Relaxed structures from a DFT study of P on Si's site at the Si core of the 90° Shockley partial in SiC (F-43m)

They can include metastable forms and reference structures, such as a clean host or a free molecule. Learned potentials proposed many of the starting structures, and made any amorphous part.

The defect in the dipole's cell (C288PSi287, net moment 0.9 μB), relaxed in r2SCAN:
576
Lattice="15.0888 -15.1411 0.0158 16.9147 15.1411 -0.0209 0 0 12.3218" pbc="T T T"
Si 17.451 -12.279 0.016
C 12.052 -10.414 0.011
Si 13.833 -9.776 0.011
C 8.442 -7.881 0.018
C 13.821 -7.883 0.007
Si 15.605 -7.251 0.007
C 15.643 -5.364 0.006
C 20.926 -5.382 0.005
Si 22.698 -4.785 0.022
Si 6.601 -4.698 0.011
Si 17.43 -4.732 0.003
C 22.752 -2.901 0.023
C 27.846 -2.917 0.007
C 6.525 -2.797 0.005
C 17.537 -2.845 0.001
Si 2.876 -2.197 0.015
Si 14.035 -2.199 0.002
C 2.632 -0.306 0.026
C 14.294 -0.315 0.002
Si 0.811 0.324 0.002
Si 6.055 0.376 0.026
C 16.279 2.212 -0.003
C 27.266 2.158 0.006
Si 18.081 2.843 -0.006
Si 29.04 2.831 -0.006
Si 12.827 2.896 -0.002
C 18.155 4.736 0
C 23.548 4.684 0.029
C 12.866 4.762 0.004
Si 25.349 5.332 0.005
Si 14.632 5.376 0.002
Si 19.95 5.355 0.005
C 9.34 7.24 -0.004
C 14.637 7.255 0.005
C 19.968 7.256 0.002
Si 11.105 7.851 0.019
Si 16.402 7.887 0
Si 21.756 7.887 0.007
C 11.082 9.713 0.047
C 16.365 9.776 -0.004
C 21.732 9.793 -0.003
Si 12.827 10.354 0.005
Si 18.128 10.409 -0.006
C 18.034 12.301 -0.015
Si 14.47 12.907 -0.017
Si 10.92 0.493 0.136
Si 23.54 2.757 0.065
Si 24.521 -2.324 0.17
C 25.056 -0.5 0.606
Si 8.817 0.503 1.158
C 26.591 -0.494 1.317
C 9.407 -2.732 1.447
C 13.052 -12.935 1.547
C 14.737 -10.406 1.549
C 20.03 -10.367 1.532
Si 16.503 -9.768 1.549
C 11.129 -7.886 1.547
C 16.49 -7.885 1.546
C 21.776 -7.883 1.537
Si 12.928 -7.252 1.549
Si 23.546 -7.293 1.55
Si 18.26 -7.249 1.544
C 12.965 -5.353 1.548
C 18.291 -5.37 1.543
C 7.549 -5.295 1.548
Si 20.064 -4.751 1.545
Si 9.368 -4.663 1.509
Si 14.771 -4.728 1.546
C 20.148 -2.869 1.539
C 14.879 -2.838 1.547
Si 11.341 -2.152 1.525
Si 16.695 -2.204 1.54
C 22.171 -0.381 1.489
C 16.937 -0.318 1.526
Si 18.76 0.312 1.497
Si 30.174 0.313 1.511
C 3.259 2.23 1.535
C 13.648 2.22 1.539
C 18.961 2.201 1.528
C 8.448 2.315 1.462
Si 15.428 2.849 1.539
Si 20.793 2.805 1.533
Si 4.977 2.909 1.525
Si 10.204 2.946 1.524
C 15.496 4.737 1.541
C 20.847 4.711 1.543
C 26.242 4.667 1.54
C 10.22 4.793 1.537
Si 6.697 5.405 1.509
Si 11.992 5.38 1.544
Si 17.277 5.367 1.54
C 17.291 7.261 1.541
C 22.667 7.254 1.55
Si 13.749 7.872 1.547
Si 19.072 7.89 1.541
C 13.715 9.749 1.548
C 19.041 9.789 1.536
Si 15.463 10.395 1.536
Si 20.821 10.428 1.537
C 15.372 12.281 1.524
Si 17.11 12.93 1.524
C 16.894 14.822 1.517
Si 14.811 -12.293 1.551
Si 11.128 -9.802 1.552
Si 7.543 -7.232 1.559
C 23.542 -5.446 1.558
Si 25.291 -4.838 1.625
C 3.825 -2.813 1.557
Si 21.922 -2.271 1.553
Si 26.964 -2.33 1.555
Si 5.61 -2.15 1.571
C 5.336 -0.259 1.607
C 11.757 -0.298 1.588
Si 3.479 0.347 1.566
Si 13.505 0.328 1.559
Si 26.265 2.728 1.553
Si 22.653 5.329 1.568
C 11.989 7.242 1.556
C 25.263 -2.995 1.715
C 24.382 2.108 1.657
Si 23.918 0.233 1.869
C 9.09 -0.278 2.885
Si 8.601 -2.108 3.021
C 29.282 -0.336 3.011
Si 21.338 0.27 3.019
Si 27.4 0.265 2.963
Si 7.58 2.948 3.013
C 7.58 4.8 3.041
C 15.714 -12.926 3.09
Si 17.46 -12.283 3.095
C 12.049 -10.422 3.089
C 17.394 -10.402 3.088
Si 13.831 -9.78 3.088
Si 19.147 -9.757 3.083
C 8.441 -7.882 3.097
C 13.822 -7.887 3.087
C 19.131 -7.888 3.083
Si 15.605 -7.254 3.086
Si 20.894 -7.271 3.08
Si 10.236 -7.23 3.084
C 15.644 -5.367 3.084
C 20.903 -5.416 3.084
C 10.256 -5.302 3.071
Si 22.668 -4.844 3.092
Si 12.081 -4.704 3.086
Si 17.43 -4.734 3.083
Si 6.652 -4.64 3.095
C 22.675 -3.019 3.089
C 27.849 -2.903 3.102
C 12.163 -2.806 3.095
C 17.535 -2.849 3.08
C 6.644 -2.668 3.094
Si 2.867 -2.2 3.091
Si 14.027 -2.191 3.09
Si 19.323 -2.222 3.077
C 2.628 -0.306 3.089
C 14.298 -0.31 3.111
C 19.546 -0.334 3.056
Si 0.823 0.325 3.072
Si 10.87 0.348 3.088
Si 16.106 0.322 3.085
C 11.015 2.238 3.058
C 16.286 2.212 3.077
C 21.658 2.158 3.096
C 27.242 2.164 3.065
C 5.822 2.349 3.071
Si 18.087 2.841 3.073
Si 29.029 2.821 3.061
Si 12.794 2.854 3.075
C 12.848 4.735 3.083
C 18.16 4.736 3.078
C 23.545 4.683 3.129
Si 25.349 5.329 3.087
Si 9.345 5.4 3.073
Si 14.622 5.362 3.081
Si 19.957 5.357 3.082
C 14.63 7.245 3.084
C 9.339 7.251 3.082
C 19.977 7.266 3.08
Si 11.109 7.847 3.101
Si 16.398 7.882 3.08
Si 21.771 7.903 3.086
C 11.091 9.699 3.129
C 16.361 9.771 3.077
C 21.762 9.83 3.076
Si 12.827 10.358 3.094
Si 18.124 10.405 3.074
C 18.027 12.297 3.065
Si 14.465 12.916 3.056
Si 6.016 0.5 3.221
Si 23.53 2.758 3.185
Si 24.355 -2.347 3.267
C 23.845 -0.514 3.731
Si 8.111 0.51 4.246
C 22.305 -0.502 4.404
C 26.734 -0.381 4.547
C 8.439 2.319 4.547
C 13.037 -12.938 4.623
Si 14.804 -12.298 4.628
C 14.733 -10.409 4.63
C 20.03 -10.365 4.632
Si 11.146 -9.78 4.63
Si 16.5 -9.771 4.628
C 11.138 -7.873 4.623
C 16.487 -7.888 4.627
C 21.778 -7.881 4.62
Si 18.257 -7.254 4.624
Si 23.547 -7.282 4.637
Si 7.543 -7.232 4.638
Si 12.933 -7.247 4.625
C 12.97 -5.353 4.622
C 18.286 -5.377 4.625
C 23.544 -5.429 4.644
C 7.549 -5.298 4.634
Si 20.058 -4.765 4.623
Si 9.365 -4.665 4.622
Si 14.774 -4.729 4.624
C 20.134 -2.893 4.621
C 3.808 -2.83 4.625
C 14.885 -2.842 4.624
C 9.402 -2.734 4.619
Si 21.904 -2.328 4.611
Si 26.959 -2.272 4.632
Si 16.697 -2.204 4.62
Si 5.575 -2.149 4.632
C 16.939 -0.319 4.621
Si 3.418 0.338 4.649
Si 13.441 0.339 4.645
Si 18.741 0.316 4.603
Si 30.152 0.31 4.571
C 3.253 2.23 4.625
C 13.637 2.221 4.619
C 18.949 2.206 4.617
Si 15.426 2.846 4.616
Si 20.774 2.82 4.621
Si 26.336 2.808 4.637
Si 4.976 2.912 4.619
Si 10.199 2.901 4.596
C 15.495 4.735 4.621
C 20.84 4.722 4.627
C 26.277 4.712 4.622
C 10.216 4.766 4.608
Si 22.646 5.341 4.649
Si 6.699 5.403 4.592
Si 11.987 5.37 4.625
Si 17.277 5.364 4.619
C 11.988 7.235 4.638
C 17.29 7.257 4.62
C 22.664 7.261 4.631
Si 13.749 7.866 4.626
Si 19.07 7.885 4.62
C 13.717 9.742 4.627
C 19.038 9.782 4.614
Si 15.463 10.396 4.616
Si 20.815 10.42 4.614
C 15.371 12.287 4.603
Si 17.11 12.931 4.603
C 16.893 14.825 4.586
Si 25.3 -4.826 4.683
C 25.278 -2.975 4.74
Si 11.298 -2.155 4.651
C 5.163 -0.283 4.699
C 11.573 -0.27 4.692
C 24.556 2.142 4.741
Si 24.986 0.26 4.954
C 7.829 -0.282 5.961
Si 21.511 0.26 6.049
Si 8.328 -2.14 6.094
C 19.634 -0.338 6.102
C 29.361 -0.339 6.126
Si 27.565 0.264 6.081
C 21.689 2.159 6.138
C 5.877 2.256 6.148
Si 7.593 2.939 6.097
C 7.579 4.79 6.126
Si 9.348 5.389 6.145
C 18.033 12.301 6.147
Si 14.47 12.907 6.143
C 15.707 -12.926 6.172
Si 17.451 -12.28 6.17
C 12.052 -10.414 6.171
C 17.394 -10.397 6.17
Si 13.833 -9.776 6.17
Si 19.146 -9.745 6.165
C 8.442 -7.881 6.178
C 13.821 -7.883 6.168
C 19.138 -7.875 6.167
Si 15.605 -7.251 6.167
Si 20.905 -7.253 6.161
Si 10.239 -7.241 6.165
C 15.643 -5.364 6.166
C 20.926 -5.382 6.167
C 10.271 -5.328 6.151
Si 22.698 -4.785 6.183
Si 6.602 -4.697 6.174
Si 12.091 -4.715 6.162
Si 17.43 -4.732 6.164
C 22.752 -2.901 6.184
C 27.846 -2.917 6.168
C 6.527 -2.797 6.173
C 12.195 -2.825 6.16
C 17.537 -2.845 6.161
Si 2.876 -2.196 6.172
Si 14.035 -2.199 6.163
Si 19.334 -2.219 6.153
C 2.624 -0.306 6.2
C 14.291 -0.315 6.164
Si 0.808 0.324 6.167
Si 16.094 0.323 6.152
Si 6.068 0.371 6.18
C 16.279 2.212 6.158
C 27.266 2.158 6.166
C 11.073 2.343 6.151
Si 18.081 2.843 6.155
Si 23.54 2.757 6.226
Si 29.04 2.832 6.155
Si 12.829 2.897 6.159
C 18.155 4.736 6.161
C 23.548 4.684 6.19
C 12.868 4.763 6.165
Si 25.349 5.332 6.166
Si 14.633 5.376 6.163
Si 19.95 5.355 6.166
C 9.34 7.241 6.157
C 14.637 7.255 6.166
C 19.968 7.256 6.163
Si 11.106 7.852 6.179
Si 16.402 7.887 6.16
Si 21.756 7.887 6.168
C 11.082 9.714 6.208
C 16.365 9.776 6.157
C 21.732 9.793 6.158
Si 12.827 10.355 6.166
Si 18.128 10.409 6.154
Si 24.521 -2.324 6.331
Si 10.92 0.496 6.296
C 25.056 -0.5 6.767
Si 8.822 0.506 7.318
C 26.591 -0.494 7.477
C 9.41 -2.732 7.61
C 8.45 2.319 7.621
C 13.05 -12.935 7.708
Si 14.808 -12.292 7.711
C 14.736 -10.405 7.71
C 20.035 -10.381 7.701
Si 11.128 -9.803 7.713
Si 16.501 -9.766 7.708
C 11.128 -7.886 7.708
C 16.489 -7.884 7.707
C 21.775 -7.885 7.699
Si 12.928 -7.252 7.709
Si 23.546 -7.294 7.71
Si 7.544 -7.233 7.72
Si 18.259 -7.249 7.705
C 12.965 -5.353 7.708
C 18.291 -5.37 7.704
C 23.541 -5.447 7.72
C 7.551 -5.297 7.709
Si 20.064 -4.751 7.706
Si 9.37 -4.664 7.67
Si 14.771 -4.728 7.706
C 20.148 -2.869 7.7
C 3.832 -2.801 7.718
C 14.878 -2.838 7.708
Si 21.922 -2.271 7.714
Si 26.964 -2.33 7.715
Si 5.622 -2.156 7.74
Si 11.343 -2.155 7.686
Si 16.695 -2.203 7.7
C 22.171 -0.381 7.65
C 16.936 -0.318 7.686
Si 13.503 0.327 7.721
Si 18.76 0.312 7.658
Si 30.169 0.313 7.672
Si 3.462 0.356 7.734
C 3.256 2.233 7.698
C 13.648 2.219 7.701
C 18.961 2.201 7.689
Si 26.265 2.728 7.713
Si 15.429 2.849 7.701
Si 20.793 2.805 7.694
Si 4.976 2.896 7.668
Si 10.208 2.948 7.681
C 15.497 4.737 7.703
C 20.847 4.712 7.704
C 26.242 4.667 7.7
C 10.22 4.794 7.698
Si 22.653 5.329 7.729
Si 6.698 5.403 7.665
Si 11.993 5.38 7.704
Si 17.277 5.368 7.702
C 11.989 7.242 7.717
C 17.292 7.262 7.702
C 22.667 7.254 7.711
Si 13.75 7.872 7.707
Si 19.073 7.892 7.701
C 13.714 9.749 7.709
C 19.044 9.793 7.697
Si 15.463 10.395 7.697
Si 20.824 10.431 7.696
C 15.371 12.281 7.685
Si 17.108 12.93 7.685
C 16.886 14.822 7.68
Si 25.291 -4.839 7.786
C 11.753 -0.301 7.752
C 5.362 -0.233 7.828
C 24.382 2.108 7.817
C 25.263 -2.996 7.876
Si 23.918 0.233 8.03
C 9.069 -0.272 9.052
Si 27.399 0.265 9.124
C 17.392 -10.399 9.249
Si 13.83 -9.779 9.249
Si 19.145 -9.758 9.243
C 13.821 -7.887 9.248
C 19.131 -7.891 9.244
Si 15.604 -7.253 9.246
Si 20.894 -7.272 9.241
Si 10.236 -7.231 9.245
C 15.644 -5.366 9.245
C 20.902 -5.418 9.246
C 10.257 -5.304 9.232
Si 12.082 -4.706 9.248
Si 17.429 -4.733 9.244
C 22.675 -3.02 9.25
C 17.534 -2.848 9.241
Si 19.323 -2.222 9.238
Si 8.605 -2.113 9.182
C 2.618 -0.303 9.249
C 19.546 -0.334 9.217
C 29.278 -0.336 9.172
Si 0.812 0.326 9.232
Si 16.106 0.322 9.246
Si 21.338 0.27 9.179
C 11.013 2.237 9.219
C 16.286 2.212 9.238
C 27.241 2.163 9.226
C 5.83 2.298 9.238
Si 18.088 2.841 9.234
Si 29.028 2.821 9.222
Si 12.795 2.853 9.236
Si 7.596 2.952 9.162
C 12.847 4.734 9.244
C 18.16 4.737 9.239
C 7.574 4.794 9.203
Si 25.35 5.328 9.248
Si 9.345 5.397 9.232
Si 14.622 5.362 9.242
Si 19.957 5.358 9.243
C 9.336 7.248 9.243
C 14.63 7.245 9.245
C 19.978 7.267 9.241
Si 16.398 7.882 9.241
Si 21.771 7.903 9.246
C 16.362 9.772 9.238
C 21.764 9.832 9.237
Si 18.125 10.407 9.235
C 18.028 12.299 9.226
Si 14.464 12.916 9.217
C 15.712 -12.924 9.251
Si 17.454 -12.276 9.254
C 12.048 -10.422 9.25
C 8.441 -7.883 9.258
Si 22.668 -4.845 9.253
Si 6.656 -4.648 9.256
C 27.848 -2.904 9.263
C 12.165 -2.808 9.257
C 6.652 -2.672 9.256
Si 2.866 -2.196 9.25
Si 14.028 -2.192 9.251
C 14.298 -0.311 9.272
Si 10.869 0.349 9.25
C 21.658 2.158 9.257
Si 23.53 2.758 9.346
C 23.545 4.683 9.29
Si 11.108 7.845 9.262
C 11.09 9.697 9.29
Si 12.826 10.357 9.255
Si 24.355 -2.348 9.428
P 6.027 0.508 9.383
C 23.845 -0.515 9.892
Si 8.139 0.508 10.422
C 22.305 -0.502 10.565
C 26.734 -0.381 10.709
Si 30.149 0.31 10.732
C 8.423 2.309 10.703
C 16.89 14.825 10.746
C 13.036 -12.938 10.784
Si 14.803 -12.297 10.79
C 14.732 -10.409 10.791
C 20.032 -10.372 10.786
Si 11.146 -9.78 10.791
Si 16.498 -9.769 10.79
C 11.138 -7.873 10.785
C 16.486 -7.887 10.787
C 21.777 -7.883 10.781
Si 18.256 -7.253 10.784
Si 23.547 -7.283 10.798
Si 7.544 -7.235 10.799
Si 12.933 -7.247 10.786
C 12.97 -5.353 10.783
C 18.286 -5.377 10.785
C 23.543 -5.43 10.805
C 7.55 -5.301 10.795
Si 20.058 -4.765 10.783
Si 25.3 -4.827 10.845
Si 9.367 -4.668 10.783
Si 14.774 -4.729 10.786
C 20.134 -2.893 10.781
C 3.815 -2.818 10.786
C 14.885 -2.843 10.785
C 9.403 -2.735 10.778
Si 21.904 -2.328 10.772
Si 26.958 -2.273 10.793
Si 5.588 -2.159 10.781
Si 11.301 -2.157 10.812
Si 16.698 -2.204 10.781
C 16.94 -0.319 10.782
C 5.184 -0.243 10.789
Si 3.403 0.35 10.798
Si 13.442 0.339 10.806
Si 18.741 0.316 10.764
C 3.25 2.235 10.781
C 13.637 2.221 10.781
C 18.95 2.206 10.777
Si 15.427 2.846 10.778
Si 20.774 2.82 10.782
Si 26.335 2.807 10.799
Si 4.97 2.91 10.798
Si 10.199 2.897 10.756
C 15.495 4.736 10.782
C 20.84 4.722 10.788
C 26.277 4.712 10.783
C 10.211 4.76 10.769
Si 22.646 5.34 10.81
Si 6.699 5.402 10.756
Si 11.986 5.367 10.786
Si 17.277 5.365 10.78
C 11.986 7.232 10.798
C 17.291 7.258 10.781
C 22.664 7.261 10.792
Si 13.748 7.865 10.787
Si 19.072 7.887 10.781
C 13.716 9.74 10.788
C 19.041 9.786 10.775
Si 15.462 10.395 10.777
Si 20.819 10.423 10.776
C 15.37 12.287 10.763
Si 17.109 12.932 10.763
C 25.277 -2.976 10.901
C 11.572 -0.271 10.851
C 24.555 2.142 10.903
Si 24.986 0.259 11.115
C 7.815 -0.282 12.1
Si 21.511 0.26 12.21
Si 27.565 0.264 12.243
C 15.708 -12.926 12.331
C 17.394 -10.397 12.329
Si 19.145 -9.742 12.325
C 19.137 -7.873 12.323
Si 20.905 -7.253 12.323
Si 10.24 -7.241 12.326
C 10.271 -5.328 12.312
Si 12.092 -4.715 12.324
C 12.195 -2.825 12.322
Si 19.334 -2.219 12.313
Si 8.327 -2.147 12.252
C 19.634 -0.338 12.263
C 29.361 -0.339 12.288
Si 16.095 0.323 12.312
C 21.689 2.159 12.299
C 5.871 2.259 12.311
C 11.068 2.341 12.312
Si 7.586 2.939 12.268
C 7.578 4.789 12.288
Si 9.346 5.387 12.309
